Calculated properties

[r²SCAN] ordered Cd0.8Hg0.2Te (space group #82): minimum optical phonon frequency ω_min at the Γ point (imaginary modes negative) = 31.27 cm^-1, directionally averaged lattice thermal conductivity κ_L at 300 K = 1.909 W/m-K, κ_lat ⊥ c at 300 K = 1.960 W/m-K, lattice thermal conductivity in the c direction at 300 K = 1.806 W/m-K, average lattice thermal conductivity of the isotopically pure crystal at 300 K = 1.918 W/m-K
[r²SCAN] LaZr2CoIr (space group Cmcm): minimum optical phonon frequency ω_min at the Γ point (imaginary modes negative) = 36.89 cm^-1
[PET-OMat-S (machine-learned potential)] cubic Ca2Sn (space group #225): minimum optical phonon frequency ω_min at the Γ point (imaginary modes negative) = 139.2 cm^-1, directionally averaged lattice thermal conductivity κ_L at 300 K = 4.574 W/m-K, average lattice thermal conductivity of the isotopically pure crystal at 300 K = 4.683 W/m-K
[PBEsol] Ge3Si (space group P3m1): minimum optical phonon frequency ω_min at the Γ point (imaginary modes negative) = 50.11 cm^-1, directionally averaged lattice thermal conductivity κ_L at 300 K = 33.55 W/m-K, κ_lat ⊥ c at 300 K = 37.50 W/m-K, lattice thermal conductivity in the c direction at 300 K = 25.64 W/m-K, average lattice thermal conductivity of the isotopically pure crystal at 300 K = 36.78 W/m-K